Calculated properties

Sr3LaPd4As4 (C2/m, monoclinic) by r2SCAN -> G_VRH 34.96 GPa, VRH Young's modulus 91.20 GPa, Poisson's ratio from the Hill-averaged bulk and shear moduli 0.304, longitudinal acoustic velocity (polycrystalline average) 4.311 km s⁻¹, polycrystalline transverse sound velocity 2.287 km s⁻¹, Debye characteristic temperature from elastic data 266.3 K
ScNi3Ga2 (P6_3/mmc, hexagonal) by MACE-MPA-0 (machine-learned potential) -> G_VRH 56.99 GPa, VRH Young's modulus 149.0 GPa, c11 225.8 GPa, c12 106.1 GPa, c13 81.05 GPa, c33 182.7 GPa